Simulation summary

[DFT-PBEsol] Ta2Nb4CN5 [P-6m2], O substituting for N (site 1 of 3), 1 in 20: energy of substitution = -1.46 eV
[r2SCAN+D3(BJ)] SnZnTe2 [P63mc], sheet, 3 layers (remark: doubtful): vacuum work function = 5.86 eV
[DFT-HSE06] EuBrI [#62], Cl at the Br position, on 1 of 8 sublattice sites (remark: doubtful: it includes the strain energy of another functional's geometry): energy of substitution = -0.42 eV
[PET-MAD-S 1.6 (machine-learned potential)] Ti6Ir7Al16 [#225]: formation enthalpy = -0.85 eV per atom
[HISS] beta-NaFeO2-type lithium thioindate, (100)-oriented surface, film thickness 10.3 Å: electron affinity χ = 3.75 eV
[DFT-HSE06] Ba2UCuO6 [#87]: net magnetization = 0.10 μB/atom
[DFT-r2SCAN] Cs5AuAs2 [#166], (11-20)-oriented surface, film thickness 15.3 Å: surface energy σ = 0.29 J m⁻²
[DFT-PBEsol] 2H-copper aluminum oxide, Mn at the Cu position, on 1 of 8 sublattice sites (remark: doubtful): theoretical largest gap near EF = 0.204 eV